Task: estimate the r2SCAN meta-GGA result for Ba₂Ge₂Bi (Pmc2₁).
Answer: formation energy from the elements -0.81 eV atom⁻¹

Task: estimate the r2SCAN meta-GGA result for LuCoIn2 (Cmcm).
Answer: bulk modulus B0 82 GPa

Task: estimate the r2SCAN+rVV10 result for Ga2O2(SeO3) (P1).
Answer: average volume per atom 12.4 Å^3/atom

Q: What does r2SCAN+rVV10 give for Sr₂SnI₃ (P3̄m1)?
A: The average volume per atom is 41.5 Å^3/atom.

Q: What does rev-vdW-DF2 give for Sb₄Te₂S (R3̄m)?
A: The mass density is 6.08 g/cm3, the formation energy ΔEcp relative to the most competing phases is 11 meV/atom and the DOS at EF is 0.02 per eV per atom.

Task: estimate the r2SCAN meta-GGA result for Co₂Pd₃Zn₄ (P4/nmm).
Answer: mass density 9.72 g/cm3, formation energy ΔEcp relative to the most competing phases 33 meV/atom, atomisation energy per atom 3.45 eV atom⁻¹ and DOS at EF 0.43 per eV per atom

Task: estimate the r2SCAN meta-GGA result for Co₂Pd₅GaS₂ (I4/mmm).
Answer: formation energy from the elements -0.30 eV atom⁻¹

Task: estimate the r2SCAN+rVV10 result for Cs₂ErInBr₂Cl₄ (P4/mnc).
Answer: average volume per atom 35.1 Å^3/atom